Calculated properties

Task: estimate the DFT (r2SCAN) result for BaAl2Ge2O8 (P-3, trigonal) (remark: without LO-TO splitting).
Answer: highest optical phonon frequency at Γ 1078 cm^-1

Task: estimate the DFT (PBEsol) result for the V-Pd-Ag compound VPd2Ag (P4/mmm, tetragonal) (remark: doubtful).
Answer: EPC constant λ 0.670

Task: estimate the MACE-MPA-0 (machine-learned potential) result for SrAlGaB2O7 (R3) (-3% biaxial strain in the (0001) plane).
Answer: frequency of the lowest Γ-point optical mode (negative values denote imaginary frequencies) -34.08 cm^-1

Q: What does MACE-MPA-0 (machine-learned potential) give for the Ti-Ni compound Ti3Ni (P4/mmm, tetragonal)?
A: The volume per atom is 15.3 A^3/atom.

Task: estimate the DFT (PBEsol) result for ordered In0.25Al0.75P0.5Sb0.5 (R3m, rhombohedral).
Answer: volume per atom 25.9 A^3/atom

Q: What does mBEEF give for Cs2Ca2AsSb (P4mm)?
A: The volume per atom is 41.4 A^3/atom.

Q: What does PET-OMAD-S (machine-learned potential) give for the Zr-Cu-Ga compound ZrCu2Ga (Fm-3m, cubic)?
A: The compression modulus is 128 GPa.

Q: What does AM05 give for ordered Cs0.5Rb0.5PbI3 (Pmn21, orthorhombic)?
A: The hole effective mass mh* harmonically averaged over directions is 0.778 m_0.

Task: estimate the HSE03 result for ordered Sn0.2Ge0.7Si0.1 (P1, triclinic).
Answer: volume per atom 24.9 A^3/atom

Q: What does HSE06+D3 give for H4GeNCl3 (R3) (at 1 GPa)?
A: The computed Eg (direct) is 2.972 eV.

Task: estimate the v2-sregTM result for ordered MoS0.5Se1.25Te0.25 (P3m1, trigonal) (in the Ti4S2Se5Te lattice).
Answer: density of states within about 0.4 eV of the Fermi energy 0.694 states/eV per atom

Task: estimate the r²SCAN+D3(BJ)-ATM result for B7P2Bi3Sb2 (R3m, rhombohedral).
Answer: volume per atom 17.1 A^3/atom